Simulation summary

According to r²SCAN+rVV10, CaHf(AsO4)2 [C2/m] has a K_0 of 65 GPa. At the r²SCAN level, Cr2TiTe4 [C2/m] shows a K_0 of 55 GPa. According to r²SCAN, wurtz-kesterite Li2ZnSnSe4 has a K_0 of 35 GPa. At the r²SCAN+U level, vanadium(III) oxide [Ibca] shows a K_0 of 213 GPa. In experiments on V2O3 (α-Al2O3 type (trigonal), R-3c), the bulk modulus is 168.3 GPa (single crystal, 273 K, adiabatic, Hill average, ultrasonic pulse). According to r²SCAN, Hf3MoC4 [R-3m] has a K_0 of 271 GPa. At the r²SCAN level, SrSi2O5 [C2/c] shows a K_0 of 62 GPa. According to r²SCAN, Sr4Pt3Ag [Pmm2] has a K_0 of 50 GPa. According to r²SCAN, ordered Sc3.5In1.5N [Cmmm] has a K_0 of 97 GPa. According to r²SCAN, Nd2Ga2Ge [Cmcm] has a K_0 of 77 GPa. According to r²SCAN, TbCo4Ga [P6/mmm] has a K_0 of 133 GPa. According to r²SCAN+rVV10, Sc4O [I41/amd] has a K_0 of 78 GPa. At the r²SCAN level, Sr4Tl2N [I41/amd] shows a K_0 of 35 GPa. According to r²SCAN, X2-lutetium oxyorthosilicate has a K_0 of 110 GPa. In the lab, Lu2SiO5 (C2/c) shows a bulk modulus of 135 GPa. At the r²SCAN level, Ti4Re3Ni [Im-3m] shows a K_0 of 222 GPa. According to r²SCAN, ordered ZnTe0.25S0.75 [R3m] has a K_0 of 68 GPa. According to r²SCAN, BaCaTe4 [P4/nbm] has a K_0 of 35 GPa.